Calculated properties

A C atom (bonded to O and 2 C, and to Rh of the surface; C-O 1.40 Å, C-C 1.44 to 1.50 Å, C-surface Rh 2.12 Å) of intact adsorbed acetylacetone (enol) on bare Rh(111) (coverage 1.01 per nm²) was studied in r²SCAN on r²SCAN+rVV10 geometries, where its Bader charge of C (ground state) equals 0.44 e, its Bader charge of C (with the core hole, counting its charge) equals -0.59 e and its adsorbate's gain of Bader electrons with the core hole (which overstates the charge transfer) equals 0.88.